Calculated properties

Task: estimate the binary-encounter-Bethe (BEB) theory on G0W0 levels//ωB97X-D3(BJ) result for gaseous ZrCl3(SMe) (name: trichloro(methanethiolato)zirconium) (remark: not checked against measurements).
Answer: peak electron-impact total ionization cross section (TICS) 21.2 Å² and electron energy E_max at peak ionization cross section 68 eV

Q: What does binary-encounter-Bethe (BEB) theory on Hartree-Fock orbitals with an ωB97M-V threshold give for gaseous Mn(SiH3)(CO)4 (name: tetracarbonyl(silyl)manganese) (remark: not checked against measurements)?
A: The peak electron-impact total ionization cross section (TICS) is 17.1 Å² and the electron energy E_max at peak ionization cross section is 92 eV.